Calculated properties

Li3Pb in Fm-3m, on the lattice of Li3Au by DFT (PBEsol) (remark: doubtful) -> ⟨dNN⟩ 2.689 Å, avg. NN distance at the Pb site (8 neighbors) 2.689 Å
rutile-type vanadium(II) fluoride, (001) in-plane biaxial strain of +1%, no out-of-plane cell relaxation by DFT (PBEsol) -> ⟨dNN⟩ 2.073 Å, minimum first-shell distance around V 2.073 Å, distance from vanadium to the furthest atom in its first coordination sphere 2.085 Å
LiRhAl2 in Fm-3m, on the lattice of LiRhGa2 by r2SCAN meta-GGA -> ⟨dNN⟩ 2.601 Å, avg. NN distance at the Al site (8 neighbors) 2.601 Å
copper(I) iodide (CuI) in #156, (0001) in-plane biaxial strain of +2%, no out-of-plane cell relaxation by r2SCAN+D3(BJ) -> ⟨dNN⟩ 2.581 Å, minimum first-shell distance around I 2.576 Å, distance from iodine to the furthest atom in its first coordination sphere 2.686 Å